Ag1 Br1 Cs2 (No. 123)
functional: DFT-LDA
hole effective mass mh* harmonically averaged over directions: 0.390 m_0

BaLa2Se3 (P-3m1)
functional: PET-OMat-S (machine-learned potential)
C44: 43.03 GPa
ν (Hill average): 0.284
longitudinal sound velocity vl (polycrystalline): 3.908 km s⁻¹
polycrystalline transverse sound velocity: 2.144 km s⁻¹
Debye temperature derived from elastic moduli: 226.7 K

Y4AsP2Se (P2/m), -1.5% biaxial strain in the (001) plane
functional: hybrid DFT (HSE06)
near-Fermi-level density of states (DOS, window half-width ≈ 0.2 eV): 0.194 states/eV per atom
energy relative to the unstrained structure: 5.653 meV atom⁻¹
average in-plane stress (tensile positive): -2.602 GPa

Ag1 La1 Se1 Te1 (No. 166)
functional: SevenNet-l3i5 (machine-learned potential)
incompressibility: 45 GPa

S2 Se4 Sn2 Ti1 (No. 12)
functional: rVV10
incompressibility: 36 GPa

Cu1 Zr2 (No. 12), under 7.5 GPa
functional: DFT (PBEsol)
near-Fermi-level density of states (DOS, window half-width ≈ 0.2 eV): 0.952 states/eV per atom

Bi1 Hf2 Nb1 (No. 123), lattice fixed to that of Hf2NbSb
functional: DFT (r2SCAN)
remark: without LO-TO splitting
maximum zone-center phonon frequency (no LO-TO splitting): 213 cm-1

Hf1 Ti2 (No. 189), lattice fixed to that of HfZr2
functional: DFT (PBEsol)
near-Fermi-level density of states (DOS, window half-width ≈ 0.2 eV): 1.253 states/eV per atom

BaAuZn2 (R-3m), on the lattice of BaPdZn2
functional: TM
near-Fermi-level density of states (DOS, window half-width ≈ 0.2 eV): 0.700 states/eV per atom
⟨vF⟩: 5.029 10⁵ m/s

BaAl2O4 (I41/a)
functional: HISS+SOC
computed Eg (direct): 5.160 eV
experimental value: BaAl2O4 (P63): band gap 5.8 eV (approximate)

CoSe (P63/mmc)
functional: DFT (r2SCAN)
Debye temperature derived from elastic moduli: 341.2 K

Al1 Fe1 La2 O6 (No. 87), (001) biaxial strain, ε = +3%
functional: hybrid DFT (HSE06)
remark: not the ground state; doubtful: two programs disagree under PBEsol
computed band gap: 3.40 eV